Simulation summary

With r2SCAN+rVV10, we obtain for an M-phase (P21/c) Hf₀.₅Zr₀.₅O₂ (1̄11) film with 6 layers of metal ions and vacuum on both sides (Hf and Zr in alternate planes, bare, doped with 2 Gd for Hf and 1 O vacancy per 44 Å² cell, dopants in the middle layers) (remark: not checked against measurements) an average change in bond vectors upon doping, cation layer 1 counted inward from the surface, mean over both sides of 0.09 Å, an average change in bond vectors upon doping, cation layer 2 counted inward from the surface, mean over both sides of 0.14 Å and an average change in bond vectors upon doping, cation layer 3 counted inward from the surface, mean over both sides of 0.28 Å.
Calculations on an M-phase (P21/c) Hf₀.₅Zr₀.₅O₂ (001) film with 6 layers of metal ions and vacuum on both sides (2×1 cell with Hf and Zr in alternating planes, unpassivated surfaces, 1 Zn replacing Hf and 1 O vacancy per 53-Å² cell, dopants in the outer cation layer at the side with the lower vacuum level before doping) with r2SCAN+rVV10 (remark: not checked against measurements) yield a mean Δ bond vector, doped vs undoped, cation layer 1 from the face with the higher undoped vacuum level of 0.00 Å, a mean Δ bond vector, doped vs undoped, cation layer 2 from the face with the higher undoped vacuum level of 0.01 Å, a mean Δ bond vector, doped vs undoped, cation layer 3 from the face with the higher undoped vacuum level of 0.01 Å, a mean Δ bond vector, doped vs undoped, cation layer 4 from the face with the higher undoped vacuum level of 0.03 Å, a mean Δ bond vector, doped vs undoped, cation layer 5 from the face with the higher undoped vacuum level of 0.13 Å and a mean Δ bond vector, doped vs undoped, cation layer 6 from the face with the higher undoped vacuum level of 0.57 Å.
With r2SCAN+rVV10, we obtain for a free-standing (101) film of 6 cation layers cut from anatase (I41/amd) TiO2 (2×1 cell, bare, doped with 1 Ce for Ti per 39 Å² cell, dopants in the middle layers) (remark: not checked against measurements) an average change in bond vectors upon doping, cation layer 1 counted inward from the surface, mean over both sides of 0.01 Å, an average change in bond vectors upon doping, cation layer 2 counted inward from the surface, mean over both sides of 0.04 Å and an average change in bond vectors upon doping, cation layer 3 counted inward from the surface, mean over both sides of 0.15 Å.
Calculations on a freestanding anatase-phase (I41/amd) TiO₂ nanosheet with (101) faces and 6 cation layers (2×1 cell with bare faces: 2 Dy substituted for Ti, 1 V_O, 39 Å² cell, dopant layer = 2nd cation layer from the surface) with r2SCAN+rVV10 (remark: not checked against measurements) yield a mean change on doping in the bond vectors of cation layer 1, counted from the face near the dopants of 0.42 Å, a mean change on doping in the bond vectors of cation layer 2, counted from the face near the dopants of 0.78 Å, a mean change on doping in the bond vectors of cation layer 3, counted from the face near the dopants of 0.27 Å, a mean change on doping in the bond vectors of cation layer 4, counted from the face near the dopants of 0.07 Å, a mean change on doping in the bond vectors of cation layer 5, counted from the face near the dopants of 0.03 Å and a mean change on doping in the bond vectors of cation layer 6, counted from the face near the dopants of 0.01 Å.
Calculations on an M-phase (P21/c) ZrO₂ (001) film with 6 layers of metal ions and vacuum on both sides (2 × 1 lateral supercell, no passivation, Mg_Zr ×1 and V_O ×1 per 54 Å² cell, dopants in the mid-slab layers) with r2SCAN+rVV10 (remark: not checked against measurements; the doped film is only metastable) yield an average change in bond vectors upon doping, cation layer 1 counted inward from the surface, mean over both sides of 0.14 Å, an average change in bond vectors upon doping, cation layer 2 counted inward from the surface, mean over both sides of 0.18 Å and an average change in bond vectors upon doping, cation layer 3 counted inward from the surface, mean over both sides of 0.37 Å.
Calculations on a freestanding ZrO₂ membrane with (111) faces and 6 cation layers, derived from the polar oIII polymorph (Pca2_1) (Si-doped in the outermost cation plane of the positive polar face, 1 Zr replaced per 1×2 cell of 92 Å², 2 OH⁻ per cell added to that face and 2 H⁺ to the negative face, polar axis c) with r2SCAN+rVV10 (remark: not checked against measurements; includes a lasting rearrangement of the host) yield a dopant-induced mean bond-vector change of cation layer 1 (layers counted from the polarization's positive face) of 0.54 Å, a dopant-induced mean bond-vector change of cation layer 2 (layers counted from the polarization's positive face) of 0.22 Å, a dopant-induced mean bond-vector change of cation layer 3 (layers counted from the polarization's positive face) of 0.07 Å, a dopant-induced mean bond-vector change of cation layer 4 (layers counted from the polarization's positive face) of 0.03 Å, a dopant-induced mean bond-vector change of cation layer 5 (layers counted from the polarization's positive face) of 0.01 Å and a dopant-induced mean bond-vector change of cation layer 6 (layers counted from the polarization's positive face) of 0.00 Å.
Calculations on a freestanding anatase-phase (I41/amd) TiO₂ nanosheet with (101) faces and 6 cation layers (2 × 1 lateral supercell, no passivation, Al_Ti ×2 and V_O ×1 per 39 Å² cell, dopants in the mid-slab layers) with r2SCAN+rVV10 (remark: not checked against measurements) yield an average change in bond vectors upon doping, cation layer 1 counted inward from the surface, mean over both sides of 0.01 Å, an average change in bond vectors upon doping, cation layer 2 counted inward from the surface, mean over both sides of 0.05 Å and an average change in bond vectors upon doping, cation layer 3 counted inward from the surface, mean over both sides of 0.30 Å.
Calculations on an M-phase (P21/c) HfO₂ (001) film with 6 layers of metal ions and vacuum on both sides (2×1 cell with bare faces: 2 Gd substituted for Hf, 1 V_O, 53 Å² cell, dopant layer = 2nd cation layer from the surface) with r2SCAN+rVV10 (remark: not checked against measurements; includes a move of the O vacancy to the surface) yield a mean change on doping in the bond vectors of cation layer 1, counted from the face near the dopants of 0.71 Å, a mean change on doping in the bond vectors of cation layer 2, counted from the face near the dopants of 0.29 Å, a mean change on doping in the bond vectors of cation layer 3, counted from the face near the dopants of 0.13 Å, a mean change on doping in the bond vectors of cation layer 4, counted from the face near the dopants of 0.06 Å, a mean change on doping in the bond vectors of cation layer 5, counted from the face near the dopants of 0.03 Å and a mean change on doping in the bond vectors of cation layer 6, counted from the face near the dopants of 0.02 Å.
With r2SCAN+rVV10, we obtain for an M-phase (P21/c) ZrO₂ (1̄11) film with 6 layers of metal ions and vacuum on both sides (bare, 1 Ti_Zr per 44 Å² cell, dopants in the surface cation layer) (remark: not checked against measurements) a mean change on doping in the bond vectors of cation layer 1, counted from the face near the dopants of 0.15 Å, a mean change on doping in the bond vectors of cation layer 2, counted from the face near the dopants of 0.03 Å, a mean change on doping in the bond vectors of cation layer 3, counted from the face near the dopants of 0.01 Å, a mean change on doping in the bond vectors of cation layer 4, counted from the face near the dopants of 0.01 Å, a mean change on doping in the bond vectors of cation layer 5, counted from the face near the dopants of 0.00 Å and a mean change on doping in the bond vectors of cation layer 6, counted from the face near the dopants of 0.00 Å.
With r2SCAN+rVV10, we obtain for a slab model of the tetragonal HfO₂ (101) surface (P42/nmc, free-standing, 6 cation layers) (1 Ta replacing Hf plus 1 N replacing O per 45 Å² cell, dopants one cation layer below the surface, no adsorbates, indices w.r.t. the 3.6 × 3.6 × 5.2 Å cell) (remark: not checked against measurements; includes the doped film's leaving its phase) a mean change on doping in the bond vectors of cation layer 1, counted from the face near the dopants of 0.50 Å, a mean change on doping in the bond vectors of cation layer 2, counted from the face near the dopants of 0.50 Å, a mean change on doping in the bond vectors of cation layer 3, counted from the face near the dopants of 0.48 Å, a mean change on doping in the bond vectors of cation layer 4, counted from the face near the dopants of 0.48 Å, a mean change on doping in the bond vectors of cation layer 5, counted from the face near the dopants of 0.49 Å and a mean change on doping in the bond vectors of cation layer 6, counted from the face near the dopants of 0.50 Å.
With r2SCAN+rVV10, we obtain for a free-standing (001) film of 6 cation layers cut from antipolar orthorhombic (Pbca) HfO2 (indexed on a 10.0 × 5.2 × 5.0 Å cell, bare, doped with 2 N for O and 1 O vacancy per 52 Å² cell, dopants in the middle layers) (remark: not checked against measurements) an average change in bond vectors upon doping, cation layer 1 counted inward from the surface, mean over both sides of 0.23 Å, an average change in bond vectors upon doping, cation layer 2 counted inward from the surface, mean over both sides of 0.19 Å and an average change in bond vectors upon doping, cation layer 3 counted inward from the surface, mean over both sides of 0.23 Å.
With r2SCAN+rVV10, we obtain for a free-standing 6-cation-layer film of hexagonal P-3m1 La₂O₃ with (0001) faces (2×2 periodicity, unpassivated, Lu substituted for La at 1 per 53 Å² cell in cation layer 2 from the surface, orientation indexed to a = 3.9 Å, b = 3.9 Å, c = 6.1 Å) (remark: not checked against measurements) a mean change on doping in the bond vectors of cation layer 1, counted from the face near the dopants of 0.27 Å, a mean change on doping in the bond vectors of cation layer 2, counted from the face near the dopants of 0.24 Å, a mean change on doping in the bond vectors of cation layer 3, counted from the face near the dopants of 0.04 Å, a mean change on doping in the bond vectors of cation layer 4, counted from the face near the dopants of 0.02 Å, a mean change on doping in the bond vectors of cation layer 5, counted from the face near the dopants of 0.01 Å and a mean change on doping in the bond vectors of cation layer 6, counted from the face near the dopants of 0.00 Å.
With r2SCAN+rVV10, we obtain for a freestanding HfO₂ membrane with (100) faces and 6 cation layers, derived from the polar oIII polymorph (Pca2_1) (polar axis c, 1×2 cell, bare surfaces, 1 Si substituting for Hf per 51 Å² cell, dopants in the second cation layer) (remark: not checked against measurements; the doped film is only metastable) a mean change on doping in the bond vectors of cation layer 1, counted from the face near the dopants of 0.36 Å, a mean change on doping in the bond vectors of cation layer 2, counted from the face near the dopants of 0.53 Å, a mean change on doping in the bond vectors of cation layer 3, counted from the face near the dopants of 0.24 Å, a mean change on doping in the bond vectors of cation layer 4, counted from the face near the dopants of 0.12 Å, a mean change on doping in the bond vectors of cation layer 5, counted from the face near the dopants of 0.07 Å and a mean change on doping in the bond vectors of cation layer 6, counted from the face near the dopants of 0.04 Å.
With r2SCAN+rVV10, we obtain for a free-standing (101) film of 6 cation layers cut from tetragonal (P42/nmc) Hf0.5Zr0.5O2 (indexed on a 3.6 × 3.6 × 5.2 Å cell, Hf and Zr in alternate planes, with 2 H2O taken up on each face, doped with 2 La for Hf and 1 O vacancy per 45 Å² cell, dopants in the second cation layer at the face with the higher vacuum level before doping) (remark: not checked against measurements; sensitive to the arrangement of H) a mean Δ bond vector, doped vs undoped, cation layer 1 from the face with the higher undoped vacuum level of 0.50 Å, a mean Δ bond vector, doped vs undoped, cation layer 2 from the face with the higher undoped vacuum level of 0.48 Å, a mean Δ bond vector, doped vs undoped, cation layer 3 from the face with the higher undoped vacuum level of 0.44 Å, a mean Δ bond vector, doped vs undoped, cation layer 4 from the face with the higher undoped vacuum level of 0.09 Å, a mean Δ bond vector, doped vs undoped, cation layer 5 from the face with the higher undoped vacuum level of 0.03 Å and a mean Δ bond vector, doped vs undoped, cation layer 6 from the face with the higher undoped vacuum level of 0.03 Å.
Calculations on an M-phase (P21/c) Hf₀.₅Zr₀.₅O₂ (111) film with 6 layers of metal ions and vacuum on both sides (Hf and Zr in alternate planes, bare, doped with 2 Y for Hf and 1 O vacancy per 49 Å² cell, dopants in the middle layers) with r2SCAN+rVV10 (remark: not checked against measurements) yield an average change in bond vectors upon doping, cation layer 1 counted inward from the surface, mean over both sides of 0.05 Å, an average change in bond vectors upon doping, cation layer 2 counted inward from the surface, mean over both sides of 0.10 Å and an average change in bond vectors upon doping, cation layer 3 counted inward from the surface, mean over both sides of 0.29 Å.
With r2SCAN+rVV10, we obtain for an M-phase (P21/c) HfO₂ (1̄11) film with 6 layers of metal ions and vacuum on both sides (bare, La_Hf (1) and F_O (1) per 44 Å² cell, both in the first subsurface cation layer) (remark: not checked against measurements) a mean change on doping in the bond vectors of cation layer 1, counted from the face near the dopants of 0.09 Å, a mean change on doping in the bond vectors of cation layer 2, counted from the face near the dopants of 0.26 Å, a mean change on doping in the bond vectors of cation layer 3, counted from the face near the dopants of 0.10 Å, a mean change on doping in the bond vectors of cation layer 4, counted from the face near the dopants of 0.03 Å, a mean change on doping in the bond vectors of cation layer 5, counted from the face near the dopants of 0.01 Å and a mean change on doping in the bond vectors of cation layer 6, counted from the face near the dopants of 0.01 Å.
Calculations on free-standing TiO₂ in the rutile structure (P42/mnm, (110) slab, thickness = 6 cation layers) (2×1 surface cell, unpassivated surfaces, 2 Lu_Ti and 1 V_O per 38 Å² supercell, dopants in the first (outermost) cation layer) with r2SCAN+rVV10 (remark: not checked against measurements) yield a mean change on doping in the bond vectors of cation layer 1, counted from the face near the dopants of 1.09 Å, a mean change on doping in the bond vectors of cation layer 2, counted from the face near the dopants of 0.28 Å, a mean change on doping in the bond vectors of cation layer 3, counted from the face near the dopants of 0.10 Å, a mean change on doping in the bond vectors of cation layer 4, counted from the face near the dopants of 0.05 Å, a mean change on doping in the bond vectors of cation layer 5, counted from the face near the dopants of 0.03 Å and a mean change on doping in the bond vectors of cation layer 6, counted from the face near the dopants of 0.01 Å.